Computed values

Within r2SCAN, monoclinic Pb4Sn4Se2Te5S (space group C2/m) is found to have a heat of formation of -0.42 eV per atom. Within AM05, trigonal BaLa2Co (space group P-3m1) is found to have a heat of formation of 0.02 eV per atom. Within PET-MAD-S 1.6 (machine-learned potential), tetragonal ordered In0.4Ga0.6Sb (space group I-4m2) is found to have a heat of formation of -0.22 eV per atom. Within r2SCAN, LiBeN (space group P21/c) is found to have a heat of formation of -1.00 eV per atom. Within LDA, orthorhombic Hf2N2Se (space group Immm) (remark: doubtful: it includes the strain energy of another functional's geometry) is found to have a heat of formation of -1.83 eV per atom. Within rev-vdW-DF2, Li2IrBr6 (space group R-3) is found to have a heat of formation of -1.06 eV per atom. Within HSE06, hexagonal Mg4In3 (space group P63/m) (remark: doubtful: it includes the strain energy of another functional's geometry) is found to have a heat of formation of -0.08 eV per atom. Hg2NbF6 (space group P-31m) was studied in SevenNet-0 (machine-learned potential), where its heat of formation equals -2.29 eV per atom. monoclinic TaNbMo2S7Se (space group Cm) was studied in r2SCAN+D3(BJ), where its heat of formation equals -1.11 eV per atom. Within PBEsol, hexagonal YH3O3 is found to have a heat of formation of -2.04 eV per atom. In the lab, it shows a formation enthalpy of -1435 kJ/mol (298 K). tetragonal CaCuCl4 (space group I4/mcm) was studied in PBEsol, where its heat of formation equals -1.44 eV per atom. orthorhombic Ba3Cu2O5 (space group Immm) was studied in r2SCAN, where its heat of formation equals -2.02 eV per atom. Within optB88-vdW, hexagonal In3Ga4Ge2 (space group P-62m) (remark: doubtful: it includes the strain energy of another functional's geometry) is found to have a heat of formation of 0.08 eV per atom. Within PBEsol, tetragonal Sc2PdAu (space group P4/mmm) is found to have a heat of formation of -0.86 eV per atom. Within PBEsol, orthorhombic Mg3RuPd2In2Ge (space group Amm2) is found to have a heat of formation of -0.41 eV per atom. PdBiSe (space group P213) was studied in PBEsol, where its heat of formation equals -0.40 eV per atom.